First-principles data

compound & system & theory & remark & result \\
\hline
N on O's site in amorphous InGaZnO4 (cooled at 270 K/ps) & at an O site originally bonded to Ga at 1.87 Å, Zn at 2.03 Å, Zn at 2.05 Å, In at 2.26 Å, Fermi level at the conduction band minimum, against ½N2 and ½O2 & HSE06 (relaxed in HSE06) & a learned potential made the glass; not checked against measurements, and a related check on crystals missed; one site in one model & charged-state formation energy (q = +1) 5.50 eV; charged-state formation energy (q = 0) 4.89 eV; charged-state formation energy (q = -1) 3.27 eV \\
gas-phase dissociative ionization e⁻ + Si(O)Me → SiO + CH3⁺ + 2 e⁻ & - & r²SCAN-D4//ωB97X-D3(BJ) & not checked against measurements & thermochemical reaction threshold ΔE(0 K) 11.25 eV \\